DFT results

- CO2* on Ru(0001): rev-vdW-DF2 d_min(O–Ru), adsorbate O to surface Ru 2.12 Å, d_min(C–Ru), adsorbate C to surface Ru 2.09 Å, oxygen–carbon bond length in the adsorbate 1.30 Å